Calculated properties

Q: What does transition-state theory on rev-vdW-DF2//r²SCAN+rVV10 give for the ligand transfer O* + BBr3 → O-BBr2* + Br*, which hands Br to a top Si atom (originally bonded to 4 O) on amorphous SiO2 with a free OH coverage of 1.4 per nm² (1.45 nm² cell) (remark: not checked against measurements; one patch of a glass that a learned potential made; the site is in a strained three-membered ring; the surface is metastable, as it has a lower form)?
A: The log10 of the rate of passing over the activation barrier in s⁻¹ per available site, gas reactant at 1 Torr, 150 °C is 1.7, the log10 of the rate of passing over the activation barrier in s⁻¹ per available site, gas reactant at 1 Torr, 250 °C is 1.5, the log10 of the rate of passing over the activation barrier in s⁻¹ per available site, gas reactant at 1 Torr, 350 °C is 1.5, the log10 of the unimolecular rate constant in s⁻¹ at 150 °C, adsorbed state to transition state is 9.3, the log10 of the unimolecular rate constant in s⁻¹ at 250 °C, adsorbed state to transition state is 9.9 and the log10 of the unimolecular rate constant in s⁻¹ at 350 °C, adsorbed state to transition state is 10.3.

Q: What does r2SCAN give for an O atom (bonded to 2 Ga and 1 Zn; 2.47 Å from the defect) at interstitial H (charge -1; as H on metal; nearest metals Ga at 1.7 Å, Ga at 1.8 Å, Ga at 2.7 Å, Ga at 2.9 Å and Zn at 3.2 Å) in amorphous In-Ga-Zn-O (In:Ga:Zn = 1:4:1) (remark: such values missed their lab check; a learned potential made the glass; usually not the lowest form at this charge)?
A: The electric quadrupole coupling constant C_Q of the O-17 nucleus is 5.70 MHz and the quadrupole asymmetry parameter η is 0.55.

Task: estimate the PBEsol on HSE06 geometries result for a substitutional Cr impurity at the Sn site (Cr_Sn) in rutile SnO2 (charge -1, spin 3/2, about D2h symmetry, nucleus: Sn with 6 O at 2.04 to 2.09 Å, 3.15 Å from the atom with the most spin, mean of 2 alike) (remark: not a gapped ground state in this method).
Answer: Voronoi spin population of the atom 0.011 electrons

Task: estimate the optB88-vdW//rev-vdW-DF2 result for SiCl3 adsorbed on Si-terminated PtSi(011) (axes b < a < c) with 10.1 Pt per nm² adsorbed beforehand (1.58 nm² cell) (remark: the same calculation in rev-vdW-DF2 missed its lab check on clean surfaces; an adsorbed state may be short-lived).
Answer: ΔE_f (vs. HCl(g), SiH4(g), H2(g)) -4.58 eV and adsorption energy difference from the bare surface (positive if weaker) -0.95 eV

Task: estimate the rev-vdW-DF2 result for an ordered monolayer of the alcohol C10H5F17O (R-OH → RO* + H*, R = 1H,1H,2H,2H-perfluorodecyl, H* on a surface anion) on adsorbate-free MgO(100) (2.84 molecules per nm², 1 per cell) (remark: not checked against measurements; protons moved, so the layer isn't quite the equation's product).
Answer: reaction energy per molecule relative to the uncoated surface and gas-phase molecules (negative = favorable) -1.34 eV and area-normalized reaction energy with respect to the uncoated substrate and the vapor (negative values favorable) -3.8 eV/nm²

Task: estimate the HSE06 on r²SCAN geometries result for Sb-site-doped InSb (F-43m) with 9.0×10²⁰ Bi atoms per cm³ (6.25% of that sublattice) (periodic array of neutral dopants, at the undoped r2SCAN+rVV10 lattice, no spin-orbit coupling) (remark: not checked against measurements).
Answer: folding-corrected conduction band slope dE/dk relative to the undoped band's, at the energy one electron per dopant would fill up to 1.02, unfolded conduction band (CB) weight at the Fermi level for an electron density equal to the dopant density 98 %, site-projected CB weight on Bi (at the filling level for 1 electron/dopant) 3.1 % and projection of the pristine host conduction band onto the atom the dopant replaces, at the Fermi energy assuming one electron per dopant 3.0 %

Task: estimate the HSE06 result for interstitial C near the SiO2/4H-SiC interfaces on both polar faces (model 3) (0.6 Å into the amorphous SiO2 from interface 2, the C face, (000-1), of 4H-SiC against SiO2, bonded to 1 C + 1 O at charge +2, bonded to 1 C + 1 H + 2 Si at charge -2) (remark: one site in one model; includes a wider rearrangement of the stack; the defect moves or rebonds away from this site; this method missed its lab check).
Answer: position of the 0/-1 charge transition level relative to the valence-band maximum of 4H-SiC 2.78 eV, thermodynamic charge-transition level ε(0/-1) below the conduction-band minimum of 4H-SiC 0.36 eV, (0/-1) charge transition level above the VBM of amorphous SiO2 5.40 eV and (0/-1) charge transition level below the CBM of amorphous SiO2 2.08 eV

Q: What does rev-vdW-DF2//r²SCAN+rVV10 give for Ge(111)-H surface (one H on each top Ge atom) at an adsorbed HCl coverage of 2.4 per nm² (1.25 nm² cell) (remark: a rebuilt layer, which a real surface needn't reach; r2SCAN+rVV10 missed its lab check on level shifts)?
A: The ΔV_vac relative to the unmodified surface, referenced to the bulk-like potential in the slab interior is 0.70 eV.